First-principles data

Within transition-state theory on rev-vdW-DF2//r²SCAN+rVV10, the reaction [C7H6O]* + Mo(CO)6 → [C7H6O]Mo(CO)5* + CO at a full inhibitor layer of benzaldehyde (bound by benzaldehyde → benzaldehyde*; 2.2 per nm²) on bare TiN(100) slab (1.78 nm² supercell, gas pressure 10 Pa) (remark: not checked against measurements; a higher saddle may lie on the way; its electronic state is in doubt; no saddle was found; the products lie above the transition state; with estimated vibrations) is found to have a log10 of the reaction probability per collision (250 °C) of -9.6.
Within transition-state theory on rev-vdW-DF2//r²SCAN+rVV10, the reaction MoO2Cl2 → MoOCl2* + O* at a full inhibitor layer of (dimethylamino)dimethyl(octyl)silane (bound by SiMe2(nOct)(NMe2) → SiC12H28N* + ½ H2; 2.6 per nm²) on Mo(110) (clean surface) (1.54 nm² supercell, gas pressure 10 Pa) (remark: not checked against measurements; from a constrained structure, not a true saddle; the top may be a constrained point on the way into the layer; with estimated vibrations) is found to have a log10 of the reaction probability per collision (400 °C) of -3.5.
The reaction [C4H9O3Si]H* + RuO4 → [C4H9O3Si]RuO3(OH)* at a full inhibitor layer of butyltrihydroxysilane (bound by Si(nBu)(OH)3 → SiC4H11O3* + ½ H2; 5.1 per nm²), less one molecule per cell, on bare Ru(0001) (1.57 nm² cell, gas at 10 Pa) was studied in transition-state theory on optB88-vdW//r²SCAN+rVV10 (remark: not checked against measurements; from a constrained structure, not a true saddle; the reference layer relaxed to a lower form; the top may be a constrained point on the way into the layer; with estimated vibrations), where its log10 of the reaction probability per collision (250 °C) equals 0.0.
Within transition-state theory on r²SCAN+rVV10, the reaction O-H* + HfCl4 → O-HfCl3* + HCl at a full inhibitor layer of butanethiol (bound by BuSH + NH2* → C4H9S* + NH3; 3.8 per nm²), less one molecule per cell, on amine-functionalized monoclinic HfO2(001) bearing 3.8 bridging NH2 and 3.8 bridging OH groups per square nanometer (1.06 nm² supercell, gas pressure 10 Pa) (remark: not checked against measurements; no saddle was found; the products lie above the transition state; the slab has a lower form; with estimated vibrations) is found to have a log10 of the reaction probability per collision (250 °C) of -0.1.